First-principles data

| formula | symmetry | case | method | remark | result |
|---|---|---|---|---|---|
| amorphous SiO2 with 4.1 OH per nm², carrying the product of O-H* + Mo(cht)(CO)3 → O-Mo(CO)3(cht·H)* | - | reaction Mo(CO)3(cht·H)* + H2 → MoH(CO)3* + cht·H2, 1.45 nm² cell, gas at 10 Pa | transition-state theory on r2SCAN+rVV10 | not checked against measurements; one patch of a glass that a learned potential made; the slab has a lower form | Arrhenius activation energy of the reaction from the adsorbed state (250 °C) 1.13 eV; log10 of the prefactor of the reaction from the adsorbed state in s⁻¹ (250 °C) 10.5; log10 of the rate constant of the reaction from the adsorbed state in s⁻¹ (250 °C) -0.4; log10 of the reverse rate constant in s⁻¹ (250 °C) 4.9; Arrhenius activation energy of desorption of the gaseous product (250 °C) 1.04 eV; log10 of the prefactor of desorption of the gaseous product in s⁻¹ (250 °C) 18.6 |
| surface reaction NbI2* + H* → NbI* + HI* on the Si-terminated NbSi2(10-12) surface | - | - | harmonic transition-state theory on optB88-vdW//rev-vdW-DF2 | the same calculation in rev-vdW-DF2 missed its lab check on barriers; the surface itself rearranges; a lower path, on which other bonds change too, may exist | log10 of the forward rate constant in s⁻¹ (200 °C, per site at unit coverages) -11.1; log10 of the forward rate constant in s⁻¹ (300 °C, per site at unit coverages) -6.7; log10 of the forward rate constant in s⁻¹ (400 °C, per site at unit coverages) -3.6; log10 of the backward rate constant in s⁻¹ (300 °C, per site at unit coverages) 8.5 |
| WSi2 | I4/mmm, no. 139 | C11b structure, in tension along [101], other stresses relaxed | r²SCAN | past the first instability in r2SCAN | strain energy (at 12.5% tensile strain) 245.4 meV/atom; strain energy (at 15% tensile strain) 323.5 meV/atom; strain energy (at 17.5% tensile strain) 400.6 meV/atom |
| the gas-phase dissociative electron attachment e⁻ + ZrCl(OEt) → Zr(OEt)⁻ + Cl | - | - | B2GP-PLYP-D3(BJ)//ωB97X-D3(BJ) | not checked against measurements; a ground state's spin is unsure; spin-contaminated | thermochemical threshold energy at 0 K 4.97 eV |
| normal near-interfacial Si-Si bond (S added) in SiO2-on-Si(001) model 2 | - | 1.9 Å into the Si from interface 1 | r²SCAN | one site in one model; one charge is only metastable; the same calculation in HSE06 missed its lab check | transition level above valence band of Si (+2/+1) -0.41 eV |
| NH3 adsorbate on Mo(110) | - | - | optB88-vdW//rev-vdW-DF2 | the same calculation in rev-vdW-DF2 missed its lab check | adsorption energy (negative if bound) -1.12 eV |
| amorphous HfO2 on amorphous In3GaZn2O8 | - | O atom (bonded to 1 Sn at 2.06 Å, 1 Zn at 2.22 Å and 2 In at 2.25 to 2.40 Å; bonded to the added Sn; 4.5 Å into the amorphous In3GaZn2O8 from the interface) at Sn on In's site with added H (charge +2; 4.4 Å into the amorphous In3GaZn2O8 from the interface) in a stack | r2SCAN ΔSCF on HSE06 geometries | atoms' shifts narrowly missed their lab check; one small model of the interface | core-level O 1s binding-energy shift (relative to the mean line inside the amorphous In3GaZn2O8 without the defect) 0.57 eV |
| HF-mediated Si–N bond scission in the SiCN model cluster Si(NH2)3-NHSi(CH3)3 in water | - | 3 further explicit waters, etchant at 1 mol/L, associative path | PBE0-D3(BJ)/SMD//B3LYP-D4 | this method missed its lab check | Gibbs energy of the fourth transition state relative to the separated reactants (Si-N breaks, 25 °C) -14.5 kJ/mol; Gibbs energy of the product complex relative to the separated reactants (25 °C) -75.9 kJ/mol |
| Si | Fd-3m, no. 227 | brittle cleavage parallel to the (210) crystallographic plane, cut between atomic planes 0.61 Å apart | r²SCAN | on a k-mesh that may miss the band edges | calculated band gap (at a rigid opening of 1.4 Å) 0.00 eV; calculated band gap (at a rigid opening of 1.9 Å) 0.00 eV; calculated band gap (at a rigid opening of 2.6 Å) 0.25 eV; calculated band gap (at a rigid opening of 3.6 Å) 0.00 eV |
| Ar + La system (two neutral atoms in free space) | - | lowest electronic state found, relative to the separate atoms | scalar-relativistic MP2 | not checked against measurements | interaction energy (0.4 Å apart) 3199.5 eV; interaction energy (0.45 Å apart) 2333.8 eV; interaction energy (0.5 Å apart) 1742.7 eV; interaction energy (0.6 Å apart) 995.0 eV; interaction energy (0.7 Å apart) 603.1 eV; interaction energy (0.8 Å apart) 390.4 eV |
| gas-phase dissociative ionization e⁻ + AlCpCl2 → AlCl2⁺ + Cp + 2 e⁻ | - | - | ωB97M-V//ωB97X-D3(BJ) | not checked against measurements | thermochemical threshold energy at 0 K 11.25 eV |
| CH3N(CH3)CHC* → N(CH3)2* + CHC* on Al/Ni-terminated NiAl(110) | - | - | harmonic transition-state theory on rev-vdW-DF2 | this method missed its lab check on barriers | log10 of the forward rate constant in s⁻¹ (200 °C) 2.5; log10 of the forward rate constant in s⁻¹ (300 °C) 4.6; log10 of the forward rate constant in s⁻¹ (400 °C) 6.0; log10 of the backward rate constant in s⁻¹ (300 °C, per site at unit coverages) 7.7 |